First-principles data

| Compound | Symmetry | Case | Theory | Remark | Result |
|---|---|---|---|---|---|
| LuAlC | Cmcm | fixed YAlC cell | r2SCAN+SOC | - | mean density of states in a window of roughly ±0.2 eV centred on E_F 0.113 states/eV per atom |
| Ba2AgAuIn | Imm2 | - | LDA | - | mean density of states in a window of roughly ±0.2 eV centred on E_F 0.680 states/eV per atom |
| Co5NiCu | I4mm | - | BEEF-vdW | - | mean density of states in a window of roughly ±0.2 eV centred on E_F 1.028 states/eV per atom; spin polarization around the Fermi energy -71.95 %; largest single-site spin moment (m_max) 1.655 μB |
| Ge₄SiC | P3m1 | pressure: 5 GPa | r2SCAN | - | mean density of states in a window of roughly ±0.2 eV centred on E_F 0.121 states/eV per atom |
| MoPd3Si5 | P3m1 | on the lattice of MoNi3Si5 | r2SCAN+rVV10 | - | mean density of states in a window of roughly ±0.2 eV centred on E_F 0.383 states/eV per atom |
| Sn2TaTe6 | C2/m | - | r2SCAN+rVV10 | - | mean density of states in a window of roughly ±0.2 eV centred on E_F 0.362 states/eV per atom |
| CdCoO₂ | P4/nmm | - | PBEsol | not the ground state | mean density of states in a window of roughly ±0.2 eV centred on E_F 0.751 states/eV per atom; spin polarization around the Fermi energy -95.27 %; largest single-site spin moment (m_max) 2.422 μB |
| Lu3O | P63/mcm | - | MS-B86bl | - | mean density of states in a window of roughly ±0.2 eV centred on E_F 0.893 states/eV per atom |
| D022 ZrAl₃ | - | - | GW (G0W0@PBEsol) | - | mean density of states in a window of roughly ±0.2 eV centred on E_F 0.314 states/eV per atom; ⟨v_F⟩ 6.643 10⁵ m/s |
| CeMnFeGe₂ | I4̄m2 | - | PBEsol | doubtful: the average over energy may be far from the value at the Fermi level itself, and can even change the other way | mean density of states in a window of roughly ±0.2 eV centred on E_F 1.388 states/eV per atom; spin polarization around the Fermi energy -5.35 % |
| MoCl₃ | Pm3̄m | - | LAK | doubtful: a missing or small moment may come from starting with too little spin, or none | mean density of states in a window of roughly ±0.2 eV centred on E_F 1.281 states/eV per atom; ⟨v_F⟩ 3.170 10⁵ m/s |
| Ba₃BiAs₄ | Immm | - | HISS | doubtful | mean density of states in a window of roughly ±0.2 eV centred on E_F 0.194 states/eV per atom |
| GaBiS | C2/m | -0.5% biaxial strain in the (100) plane | rev-vdW-DF2 | - | mean density of states in a window of roughly ±0.2 eV centred on E_F 0.050 states/eV per atom; energy difference ΔE with respect to the unstrained lattice 0.297 meV per atom; ⟨σ_∥⟩ (tension positive) -0.268 GPa |
| Ti | Im3̄m | - | LDA | - | mean density of states in a window of roughly ±0.2 eV centred on E_F 2.284 states/eV per atom; ⟨v_F⟩ 2.995 10⁵ m/s |
| Co4Ga3Al | R-3m | at 6 GPa | r2SCAN | - | mean density of states in a window of roughly ±0.2 eV centred on E_F 0.539 states/eV per atom |
| Sc₂IrAgAl₄ | Amm2 | - | TM | - | mean density of states in a window of roughly ±0.2 eV centred on E_F 0.434 states/eV per atom |